Within harmonic transition-state theory on rev-vdW-DF2, HCOOH(a) → CHOH(a) + O(a) on the Mo(110) surface with a preadsorbed fluorine density of 7.1 atoms/nm² (in-plane cell area 1.12 nm²) (remark: this method missed its lab check on clean surfaces' barriers; the layer rearranges into a higher form than its reference, and a lower one may exist; the barrier may be too high, as the path starts above the reactants' lowest state) is found to have a log10 of the forward rate constant in s⁻¹ (200 °C) of 8.4, a log10 of the forward rate constant in s⁻¹ (300 °C) of 9.3, a log10 of the forward rate constant in s⁻¹ (400 °C) of 9.9 and a log10 of the backward rate constant in s⁻¹ (300 °C, per site at unit coverages) of 2.4. Within ωB97M-V//r2SCAN+rVV10, the reaction O-H* + SiMe3(NMe2) → O-SiMe2(NMe2)* + CH4 (first ligand exchange) on amorphous SiO2 surface with an OH density of 4.1 nm⁻² (A = 1.45 nm² per surface cell) (remark: r2SCAN+rVV10 missed its lab check on barriers; a higher saddle may lie on the way; a lower path may exist; one patch of a glass that a learned potential made) is found to have an activation barrier (from the adsorbed state) of 1.84 eV, a transition-state energy (relative to the separated reactants) of 0.77 eV, a reverse barrier (from the adsorbed products) of 2.88 eV and an overall barrier (largest rise from any state to a later one, desorption included) of 1.84 eV. Within LAK on r2SCAN geometries, a Zn atom (bonded to 4 O at 1.90 to 2.06 Å) in InGaZnO4 quenched into the amorphous state at 3 K ps⁻¹ (non-defective cell, melt-quench realization 1) (remark: such values missed their lab check; a learned potential made the glass) is found to have a quadrupole coupling C_Q of ⁶⁷Zn of -24.1 MHz. Within one-shot HSE06 on r2SCAN+rVV10 orbitals and geometries, a free-standing (110) film of 2 cation layers cut from tetragonal (P42/nmc) HfO2 (indexed on a 3.6 × 3.6 × 5.2 Å cell, with 2 H2O taken up on each face per 26 Å² cell) (remark: the same calculation in r2SCAN+rVV10 missed its lab check) is found to have a surface energy (mean of both faces, relative to the crystal and free H2O at 0 K) of -0.13 J/m2. A free-standing (110) slab, 0.8 nm thick, of AlCo (space group Pm-3m) (4 layers of atoms, upper face decorated with ordered oxygen adatoms (8.9 nm⁻²), J ∥ [001], T = 300 K) was studied in PBEsol (remark: not checked against measurements), where its ballistic conductance per width equals 10.2 G₀/nm, its ballistic conductance per cross-sectional area equals 0.989 ×10¹⁵ S/m², its ratio to the bulk's ballistic conductance per area equals 2.03, its ratio to the bulk's conductivity (at the same constant relaxation time) equals 1.37 and its ratio to the clean film's ballistic conductance (along the same crystal direction) equals 1.07. Within rev-vdW-DF2//r2SCAN+rVV10, the reaction Mg(C5H5)2(g) + H* → MgC5H5* + C5H6(g) (exchange with a surface group; the molecule's C atom bonds to the surface group's H atom, and the rest of the molecule stays on the surface) at a surface N atom on H-covered Al0.25Ga0.75N(000-1) (H on three top atoms in four, 1.04 nm² cell) (remark: not checked against measurements; includes a rearrangement after desorption; one random arrangement of the alloy) is found to have a desorption energy of the gaseous product of -0.41 eV. A C atom (in C2H5Ga; bonded to 2 H, C and Ga) of reacted GaEt3 (split into C2H5Ga (on Al and Ru) and 2 × C2H5 (on Ru)) on bare RuAl(110) (coverage 1.00 per nm²) was studied in RPBE ΔSCF on r2SCAN+rVV10 geometries (remark: its lab check passed, but had no case like this; other products may be lower), where its core-level C 1s binding energy (from the Fermi level, calibrated to one measured line) equals 283.99 eV. Within RPBE//r2SCAN+rVV10, the reaction Si3H8(g) → SiH(SiH3)2* + H* (dissociative adsorption) at the two atoms of one dimer (bare Si and bare Si) on clean Si(001)-(2×1) (A = 2.36 nm² per surface cell) (remark: r2SCAN+rVV10 missed its lab check on barriers) is found to have an activation barrier (from the adsorbed state) of 0.07 eV, a transition-state energy (relative to the separated reactants) of 0.25 eV, a reverse barrier of 1.87 eV and an overall barrier (largest rise from any state to a later one) of 0.25 eV. Within LDA, Sn-doped BaTiO3 perovskite (1 Sn replacing Ti per 8 f.u.) (unstressed R3m structure, pseudo-cubic axes ordered a ≤ b ≤ c) (remark: not checked against measurements; the cell is polar, so this may be a frozen ferroelectric's response; includes local shifts around the defects) is found to have an ionic polarization from formal charges of 15.7 μC/cm². Within PBEsol on HSE06 geometries, V_Ga in wurtzite GaN (space group P6_3mc) (charge -2, spin 1/2, about Cs symmetry, nucleus: Ga with 4 N at 1.94 to 1.96 Å, 4.74 Å from the atom with the most spin, mean of 2 alike) is found to have a quadrupole coupling eQVzz/h of ⁶⁹Ga of 3.09 MHz and a net spin on the atom (in its Voronoi cell) of 0.003 electrons. Within ωB97X-D3(BJ), gaseous CoCp(CO)(PH3)⁻ (doublet, anion of: carbonyl(cyclopentadienyl)(phosphine)cobalt) is found to have a shortest Co-C distance (center to ligand) of 1.766 Å, a longest Co-C distance (center to ligand) of 2.297 Å, a Co-P distance of 2.170 Å, a C-Co-Cp angle of 138 degrees, a C-Co-P angle of 95 degrees and a Cp-Co-P angle of 127 degrees. the reaction NH* + O* → OH* + N* on Si-terminated C49-TiSi2(021) (axes a < c < b) was studied in rev-vdW-DF2 (remark: not checked against measurements), where its reaction energy (each species adsorbed separately) equals 0.35 eV. H2S adsorbed on AlN(0001), with OH on three in four of the top Al atoms and H2O on the rest (coverage 1.00 per nm², intact) was studied in r2SCAN+rVV10 (remark: not checked against measurements; the slab has an unscreened polarization field; the surface is metastable, as it has a lower form), where its adsorption energy (negative if bound) equals -0.31 eV. An O atom (bonded to 2 In, 1 Ga and 1 Zn; 3.95 Å from the defect) at interstitial H (charge -1; as a hydroxyl; nearest metals Zn at 2.3 Å, Zn at 2.3 Å, Zn at 2.5 Å, In at 2.7 Å and In at 3.1 Å) in amorphous 4:2:3 indium-gallium-zinc oxide was studied in r²SCAN (remark: such values missed their lab check; a learned potential made the glass; it may ionize in a larger cell; metals trap two of the electrons, and in HSE06 such forms are almost never as stable as charge +1), where its quadrupole coupling C_Q of ¹⁷O equals 2.86 MHz and its field-gradient asymmetry η equals 0.87. Within transition-state theory on PBEsol with r2SCAN+rVV10's prefactor, a single Cu adatom on a coherently strained Au bilayer on a substrate of Ru(0001) (remark: not checked against measurements; the added element's arrangement is assumed; only a scale, as the barrier is under 3 kT) is found to have a rate per path of hopping in the easiest direction (25 °C) of 1.4e+11 s⁻¹, a rate per path of hopping in the easiest direction (100 °C) of 2.6e+11 s⁻¹, a rate per path of hopping in the easiest direction (250 °C) of 5e+11 s⁻¹ and a rate per path of hopping in the easiest direction (400 °C) of 7.3e+11 s⁻¹. Within ωB97M-V//ωB97X-D3(BJ), the gas-phase ion-pair dissociation e⁻ + CoO2 → CoO⁺ + O⁻ + e⁻ (remark: not checked against measurements; a ground state's spin is unsure; spin-contaminated) is found to have a thermochemical threshold energy at 0 K of 10.54 eV. the fourth transition state in the aqueous cleavage of the Si-N bond of Si(NH2)(OH)2-NHSiH3 (a cluster model of silicon nitride) by HF2⁻ (3 further explicit waters, etchant at 1 mol/L, associative path; at this point: Si-N breaks) was studied in B3LYP-D4/C-PCM, where its Si-N distance (bond to the leaving group) equals 2.437 Å and its magnitude of the imaginary frequency equals 164 cm-1. Within optB88-vdW//rev-vdW-DF2, CH2OH* -> CHOH* + H* on γ-TiAl(110) with Al termination (remark: not checked against measurements) is found to have a reaction energy (each species adsorbed separately) of -0.05 eV. An inhibitor layer of (dimethylamino)trimethylsilane (bound by SiMe3(NMe2) → SiC5H14N* + ½ H2) on bare (111) face of platinum (A = 1.67 nm² per cell) was studied in optB88-vdW//r2SCAN+rVV10 (remark: r2SCAN+rVV10 missed its lab check on layers' densities and losses), where its reaction energy per added molecule (from 0 to 0.6 per nm²) equals -1.26 eV, its reaction energy per added molecule (from 0.6 to 1.2 per nm²) equals -1.11 eV, its reaction energy per added molecule (from 1.2 to 1.8 per nm²) equals -1.02 eV and its reaction energy per added molecule (from 1.8 to 2.4 per nm²) equals -0.03 eV. a layer of atomic O on the Al/Ni-terminated NiAl(110) surface (5.7 O/nm²) was studied in rev-vdW-DF2 (remark: this method missed its lab check on pure metals; metastable, as a structure with another adatom moved lies lower), where its mean adsorption energy per O atom (O taken from gaseous H2O minus H2, negative if exothermic) equals -1.09 eV. Within scalar-relativistic CCSD(T), an isolated neutral Cr–Ni atom pair (lowest-energy state found, zero impact parameter, as a function of c.m. collision energy) (remark: not checked against measurements) is found to have a distance of closest approach (at 30 eV) of 1.144 Å, a distance of closest approach (at 100 eV) of 0.915 Å, a distance of closest approach (at 300 eV) of 0.707 Å, a distance of closest approach (at 1000 eV) of 0.516 Å and a distance of closest approach (at 3000 eV) of 0.3597 Å. Within r²SCAN, B at the Ir Σ11 (113) symmetric tilt GB with [1-10] tilt axis (fcc) (substitutional at an Ir site 0.3 Å from the GB plane, one solute per 0.86 nm²) (remark: this method missed its lab check; the solute relaxes over 1 Å off that site) is found to have a segregation energy from an interstitial site in bulk Ir (negative if bound) of -0.33 eV. Within r2SCAN+rVV10, atomic Kr (one atom) on free-standing graphene with a single-ring hexavacancy lined by 6 O atoms in place of its rim carbons is found to have a zero-point correction to the energy relative to the free gas (at the transition state for passing through) of 0.019 eV. WBr5* on W(110) was studied in rev-vdW-DF2 (remark: this method missed its lab check on binding energies; some starts fell apart, so it may be short-lived), where its harmonic free energy of adsorption at 10 Pa (200 °C) equals -4.69 eV, its harmonic free energy of adsorption at 10 Pa (300 °C) equals -4.40 eV and its harmonic free energy of adsorption at 10 Pa (400 °C) equals -4.12 eV.